Simulation summary

Formula & Space group & Case & Functional & Result \\
\hline
Zr3Au3Cu2 & P-62m & Nb substituting for Zr, 1 in 9 & SG4 & density of states within about 0.4 eV of the Fermi energy 0.871 states/eV per atom \\
trigonal Ca$_3$Au$_2$Zn$_2$Sb$_4$ & No. 164 & lutetium substitutional on calcium (12-fold site), 1/9 substitution & HSE12s & density of states within about 0.4 eV of the Fermi energy 0.231 states/eV per atom \\
orthorhombic BaSrMg$_2$Ag$_2$ & No. 42 & - & PBEsol & density of states within about 0.4 eV of the Fermi energy 0.656 states/eV per atom; enthalpy of mixing ΔH$_{mix}$ from the I4/mmm end members BaMgAg and SrMgAg 0.775 meV per atom \\
tetragonal YAg$_2$Si$_2$ & No. 139 & neutral nitrogen interstitial, 25-atom supercell & r2SCAN & density of states within about 0.4 eV of the Fermi energy 0.223 states/eV per atom \\
monoclinic HfSeTe & No. 6 & antimony substitutional on selenium (site 2 of 4), 1/8 substitution & HSE06+D3(BJ) & density of states within about 0.4 eV of the Fermi energy 0.153 states/eV per atom \\
tetragonal Ni$_8$Au & No. 139 & - & PBEsol+SOC & density of states within about 0.4 eV of the Fermi energy 1.535 states/eV per atom; largest on-site spin moment 0.608 μ_B; largest single-atom μ$_{orb}$ (magnitude) 0.047 μ_B \\
monoclinic Zr$_3$FeSi$_3$ & No. 12 & germanium substitutional on silicon (next to 3 Fe), 1/18 substitution & LDA & density of states within about 0.4 eV of the Fermi energy 0.549 states/eV per atom \\
hexagonal Ti$_4$AuAsN$_2$ & No. 187 & phosphorus substitutional on arsenic, 1/4 substitution & r2SCAN & density of states within about 0.4 eV of the Fermi energy 0.459 states/eV per atom \\